Computed values

Formula	Space group	Case	Method	Remark	Principal ¹⁷O hyperfine value (smallest in size) [MHz]	Principal ¹⁷O hyperfine value (middle in size) [MHz]	Principal ¹⁷O hyperfine value (largest in size) [MHz]	Core-polarization part of the isotropic ¹⁷O hyperfine coupling [MHz]
monoclinic hafnium oxide	-	C–W defect pair (C_O–W_Hf), charge +1, spin 1/2, on the O site with 4 Hf at a mean 2.20 Å, about C1 symmetry, nucleus: O with 3 Hf at 2.15 to 2.29 Å and 1 W at 2.25 Å, 2.56 Å from the atom with the most spin	HSE	this charge is never the stable one	-12.0	-12.7	-28.5	4.03
rutile tin dioxide	-	Tc-for-Sn substitution (Tc_Sn), charge +2, spin 1/2, about D2h symmetry, nucleus: O with 3 Sn at 2.04 to 2.07 Å, 5.67 Å from the atom with the most spin, mean of 4 alike	HSE	-	-0.23	-0.26	-0.86	0.09
MgO	Fm-3m	F on O's site next to F on O's site, charge +1, spin 1/2, about D2h symmetry, nucleus: O with 6 Mg at 2.10 Å, 4.77 Å from the atom with the most spin, mean of 2 alike	HSE	this charge is never the stable one	-13.4	-13.4	-14.2	-0.15
monoclinic gallium oxide	-	Ca–vacancy defect pair (Ca_Ga–V_O), charge +2, spin 1/2, on the Ga site with 4 O at a mean 1.84 Å and the O site with 3 Ga at a mean 1.91 Å, about C1 symmetry, nucleus: O with 3 Ga at 1.86 to 1.90 Å, 2.89 Å from the atom with the most spin	HSE	-	1.58	1.64	-13.8	4.16
alpha-Al2O3	R-3c	Y on Al's site next to Zr on Al's site, charge 0, spin 1/2, about C3 symmetry, nucleus: O with 3 Al at 1.83 to 1.98 Å and 1 Zr at 2.05 Å, 2.05 Å from the atom with the most spin, mean of 3 alike	HSE	-	2.18	2.51	-5.88	1.22
HZO (HfZrO4)	Pc, monoclinic	Ga–Y defect pair (Ga_Hf–Y_Zr), polar orthorhombic phase, Hf and Zr in alternate (001) planes, charge -1, spin 1/2, about C1 symmetry, nucleus: O with 2 Hf at 2.03 to 2.23 Å and 1 Zr at 2.18 Å, 2.51 Å from the atom with the most spin	HSE	this charge is never the stable one	-2.26	-2.67	-59.1	16.0
monoclinic zirconia	P2_1/c, monoclinic	Rh-for-Zr substitution (Rh_Zr), charge -2, spin 1/2, about C1 symmetry, nucleus: O with 3 Zr at 2.08 to 2.16 Å, 2.56 Å from the atom with the most spin	HSE	this charge is never the stable one	-31.5	-31.5	-44.8	2.90
cubic yttrium oxide	Ia-3, cubic	Ge–H defect pair (Ge_Y–H_i), charge -1, spin 1/2, on the Y site with 6 O at a mean 2.28 Å, about C1 symmetry, nucleus: O with 3 Y at 2.19 to 2.21 Å, 3.01 Å from the atom with the most spin	HSE	this charge is never the stable one	-5.05	-5.35	-12.5	1.67
hafnon (hafnium silicate)	-	La–Ti defect pair (La_Hf–Ti_Hf), charge +1, spin 1, about C1 symmetry, nucleus: O with 1 Si at 1.66 Å and 2 Hf at 2.20 to 2.29 Å, 8.21 Å from the atom with the most spin	HSE	-	2.04	2.77	-86.6	25.1
hexagonal lanthanum oxide	-	Zn-for-La substitution (Zn_La), charge 0, spin 1/2, about Cs symmetry, nucleus: O with 1 Zn at 2.01 Å and 3 La at 2.43 to 2.53 Å, 3.11 Å from the atom with the most spin, mean of 2 alike	HSE	a lower, rearranged state exists	1.51	1.57	-13.4	4.14